Compound & Theory & Remark & Standard deviation over samples of the transition level (+1/-1, between each charge's most stable site) [eV] \\
\hline
H_i in a-In-Sn-O (In:Sn = 9:1) & r2SCAN & a learned potential made the glass; not checked against measurements; the RPA puts such levels lower in energy; some of its traps are shallow in r2SCAN, and may ionise in a larger cell & 0.05 \\